r2SCAN meta-GGA predicts that Sr2Ca2FePtO8 [Amm2] has a mean Ca–neighbor distance (9 nearest neighbors) of 2.634 Å.